Simulation summary

Formula; Symmetry; observed; Method; Calculated band gap [eV]
tetragonal ZnMo2O2(P2O7)2; P-421c, No. 114; -; r2SCAN+U; 3.0
orthorhombic AgBaF4; Cmc21, No. 36; -; r²SCAN; 0.9
orthorhombic Rb2Pd3S4; Fmmm, No. 69; -; an optimally tuned hybrid with spin-orbit coupling; 2.4
Tl2NiCoCl6; Pmc21; -; r2SCAN+U+rVV10; 3.1
rhombohedral Rb2LiLuF6; R-3m, No. 166; -; HSE; 8.4
tetragonal Ti2AgAl; P4/mmm, No. 123; -; optB86b-vdW; 0.0
monoclinic AgGaSiSe4; Pc, No. 7; AgGaSiSe4 (orthorhombic): band gap = 2.42 eV (100 K); HSE; 2.8
triclinic Cd3Sb2; P-1, No. 2; -; HSE; 0.3
Li3CoNbO5; P1; -; r2SCAN+U; 2.5
monoclinic CsSr2ReO6; P21/m, No. 11; -; HSE; 3.2
hexagonal BaYO(BO3); P-6m2, No. 187; -; DD-r2SCANH with spin-orbit coupling; 7.0
orthorhombic LiVN2; Pna21, No. 33; -; HSE; 2.3
Cu2MgSiTe4; P-42m; -; HSEsol; 0.5
orthorhombic ordered Cs0.5Na0.5GaTe2; C222, No. 21; -; HSEsol; 1.0
orthorhombic Be2B2O5; Pna21, No. 33; -; DD-r2SCANH; 12.1
La2CuCoO6; R-3; -; r2SCAN+rVV10; 0.3